[DD-PBE0 on HSE06 geometries] aluminum nitride, defect pair of a substitutional Zn impurity at the Al site and a substitutional Mg impurity at the Al site, charge +1, spin 3/2, about C1 symmetry, nucleus: Al with 4 N at 1.87 to 1.91 Å, 1.91 Å from the atom with the most spin (remark: the ground state is unsure; the isotropic part lacks core polarization): a_iso(²⁷Al) = -8.07 MHz, axial part b of the aluminum-27 hyperfine interaction (A∥ = A_iso + 2b) = 0.43 MHz